DFT results

Crystal & Symmetry & System & Theory & Remark & Result \\
\hline
SiC & F-43m & In on Si's site at the Si core of the Lomer edge dislocation, Burgers vector 1/2⟨110⟩, line along ⟨110⟩, glide plane (001), core structure: 5/7 ring, one defect per 12.3 Å of line & r2SCAN & the crystal between the cell's cores is strongly sheared & distance from In to its nearest atom (at the core, charge -1) 2.19 Å; Löwdin charge of In (at the core, charge -1) 0.64 e; distance of its best site from the core's centre (charge -1) 1.8 Å; excess Voronoi volume of its best site in the clean core (charge -1) 14.5 % \\
Nb & Im-3m & substitutional In on the Nb site at the 1/2⟨111⟩ screw dislocation, b = 1/2⟨111⟩, line direction ⟨111⟩, defect spacing of 8.5 Å along the line & PBEsol & - & distance from In to its nearest atom (at the core) 2.87 Å; Löwdin charge of In (at the core) -0.76 e; distance of its best site from the core's centre 6.0 Å; excess Voronoi volume of its best site in the clean core 0.3 % \\